r²SCAN+rVV10 gives SnSe3 in C2/m a density of 5.51 g/cc, a ΔE vs. competing phases of 77 meV/atom, an energy of cohesion of 3.13 eV per atom and an electronic density of states at the Fermi level N(EF) of 0.31 per eV per atom. DFT (r2SCAN) predicts that tetragonal MgHgTe2 in I-42d, No. 122 has a density of 5.76 g/cc, a ΔE vs. competing phases of 14 meV/atom and an energy of cohesion of 2.29 eV per atom. DFT (r2SCAN) predicts that rhombohedral Rb2Ca(TeO3)2 in R-3m, No. 166 has a density of 4.37 g/cc, a ΔE vs. competing phases of 12 meV/atom and an energy of cohesion of 4.13 eV per atom. r²SCAN+rVV10 gives tetragonal Sr2Ca2Sb2O in I4/mmm, No. 139 a density of 4.46 g/cc, a ΔE vs. competing phases of -61 meV/atom and an energy of cohesion of 4.32 eV per atom. DFT (r2SCAN) gives tetragonal AgZn2BO4 in I-42m, No. 121 a density of 6.27 g/cc, a ΔE vs. competing phases of 45 meV/atom and an energy of cohesion of 4.56 eV per atom. DFT (r2SCAN) predicts that rhombohedral Co4ZnSi3 in R3, No. 146 has a density of 7.28 g/cc, a ΔE vs. competing phases of 33 meV/atom and an electronic density of states at the Fermi level N(EF) of 0.21 per eV per atom. DFT (r2SCAN) predicts that tetragonal MnRuGa2 in P4/mmm, No. 123 has a density of 8.99 g/cc, a ΔE vs. competing phases of 94 meV/atom, an energy of cohesion of 4.06 eV per atom and an electronic density of states at the Fermi level N(EF) of 0.33 per eV per atom. DFT (r2SCAN) predicts that tetragonal CuZn2AlS4 in I-42m, No. 121 has a density of 3.83 g/cc, a ΔE vs. competing phases of 1 meV/atom and an energy of cohesion of 3.76 eV per atom.